Simulation summary

crystal  space group  case  functional  result
Y2AuSi2(100)  P4/mbm  13.6 Å film  sX-LDA  near-Fermi-level density of states (DOS, window half-width ≈ 0.2 eV) 0.455 states/eV per atom
BaAuIn3  I4mm  -  r2SCAN+D3(BJ)  near-Fermi-level density of states (DOS, window half-width ≈ 0.2 eV) 0.377 states/eV per atom
LaYInGa  F-43m  -  r²SCAN  near-Fermi-level density of states (DOS, window half-width ≈ 0.2 eV) 0.468 states/eV per atom; Fermi-surface average of vF 4.994 10⁵ m/s
Co4ZnGa3(110)  P4/mmm  10.0 Å film  r²SCAN  near-Fermi-level density of states (DOS, window half-width ≈ 0.2 eV) 0.669 states/eV per atom
Y3PtIn3Sn2  P-62m  -  r²SCAN  near-Fermi-level density of states (DOS, window half-width ≈ 0.2 eV) 0.551 states/eV per atom
Zr2PtGe  P21/m  (010) surface, 7.8 Å film  HISS  near-Fermi-level density of states (DOS, window half-width ≈ 0.2 eV) 0.461 states/eV per atom
MgPd2As  Pnma  (001) surface, 8.4 Å film  GGA-PBEsol  near-Fermi-level density of states (DOS, window half-width ≈ 0.2 eV) 0.460 states/eV per atom
Co3AuSn2  -  (10-10) film, about 11 Å thick (on the ordered crystal's own axes), with Bi for the outermost Sn  vdW-DF-cx  near-Fermi-level density of states (DOS, window half-width ≈ 0.2 eV) 1.068 states/eV per atom; spin polarization near the Fermi level -38.36 %; largest local spin magnetic moment μ_spin 1.264 μ_B
Sc3Ru2Au  P4/mmm  -  HSE  near-Fermi-level density of states (DOS, window half-width ≈ 0.2 eV) 0.376 states/eV per atom
Zr3NbBi  -  slab model of the (001) surface, about 11 Å thick (on the ordered crystal's own axes), with Sb for the outermost Bi  r²SCAN  near-Fermi-level density of states (DOS, window half-width ≈ 0.2 eV) 1.173 states/eV per atom
Au5Ag2(001)  C2/c  11.2 Å film  HSE  near-Fermi-level density of states (DOS, window half-width ≈ 0.2 eV) 0.234 states/eV per atom
LaIrAuGa2(100)  P4/nmm  8.6 Å film  HSE  near-Fermi-level density of states (DOS, window half-width ≈ 0.2 eV) 0.360 states/eV per atom
Co2PdNi3  C2/m  -  HSE  near-Fermi-level density of states (DOS, window half-width ≈ 0.2 eV) 0.272 states/eV per atom; spin polarization near the Fermi level -24.38 %; largest local spin magnetic moment μ_spin 2.125 μ_B
La4ZnAl2(10-11)  R-3m  13.4 Å film  rev-vdW-DF2  near-Fermi-level density of states (DOS, window half-width ≈ 0.2 eV) 1.080 states/eV per atom
Mg3RuPd2Sn3(10-10)  P-62m  6.6 Å film  HISS  near-Fermi-level density of states (DOS, window half-width ≈ 0.2 eV) 0.429 states/eV per atom
Sc4FeGa  -  (010) film, about 12 Å thick (on the ordered crystal's own axes), with Ti for the outermost Sc  GGA-PBEsol  near-Fermi-level density of states (DOS, window half-width ≈ 0.2 eV) 1.075 states/eV per atom